Calculated properties

[r²SCAN+rVV10] ThNCl (0001) surface (No. 166): ionization potential (IP) = 6.11 eV
[r²SCAN+rVV10] Ba2ZnN2 (100) surface (No. 72): ionization potential (IP) = 1.63 eV
[r²SCAN+rVV10] antifluorite Rb2O (111) surface: ionization potential (IP) = 1.77 eV
[r²SCAN+rVV10] LiTlO2 (10-14) surface (No. 166): ionization potential (IP) = 5.68 eV
[r²SCAN+rVV10] Cs2CaI4 (001) surface (No. 139): ionization potential (IP) = 5.84 eV
[r²SCAN+rVV10] BeInF3 (100) surface (No. 61): ionization potential (IP) = 4.19 eV
[r²SCAN+rVV10] SnBiAsTe (100) surface (No. 216): ionization potential (IP) = 4.26 eV
[r2SCAN] BaMg2(SO4)3 (10-14) surface (No. 167): ionization potential (IP) = 7.41 eV
[r²SCAN+rVV10] TlHg2TaO6 (0001) surface (No. 148): ionization potential (IP) = 6.07 eV
[r²SCAN+rVV10] LaB2N3 (C2221), (001) surface: ionization potential (IP) = 2.23 eV
[r²SCAN+rVV10] K2PdTe2 (110) surface (No. 71): ionization potential (IP) = 3.77 eV
[r²SCAN+rVV10] ThCu2P2 (0001) surface (No. 164): ionization potential (IP) = 4.55 eV
[r2SCAN] ThNF (101) surface (No. 62): ionization potential (IP) = 4.35 eV
[r²SCAN+D4] LuTeBr (001) surface (No. 59): ionization potential (IP) = 5.50 eV
[r²SCAN+rVV10] PbSiO4 (I41/amd), (100) surface: ionization potential (IP) = 8.00 eV
[r2SCAN] LuAlCO (01-12) surface (No. 166): ionization potential (IP) = 3.56 eV
[r²SCAN+rVV10] Hg2CdCl6 (0001) surface (No. 162): ionization potential (IP) = 7.95 eV
[r2SCAN] Li2HfO3 (131) surface (No. 15): ionization potential (IP) = 5.79 eV
[r²SCAN+rVV10] SrO2 (001) surface (No. 139): ionization potential (IP) = 5.11 eV
[r²SCAN+rVV10] Ba3BiBO3 (P63/mmc), (11-28) surface: ionization potential (IP) = 2.84 eV
[r²SCAN+rVV10] ThTe2 (100) surface (No. 62): ionization potential (IP) = 5.61 eV
[r²SCAN+rVV10] Mg2BeCl6 (2-1-12) surface (No. 162): ionization potential (IP) = 7.75 eV
[r²SCAN+rVV10] cubic BN (110) surface: ionization potential (IP) = 6.94 eV
[r²SCAN+rVV10] AlN (100) surface (No. 225): ionization potential (IP) = 4.90 eV [measured: AlN (P63mc): ionisation energy = 9.5 eV (air-exposed epitaxial film, unchanged after sputter and anneal, synchrotron ARUPS)]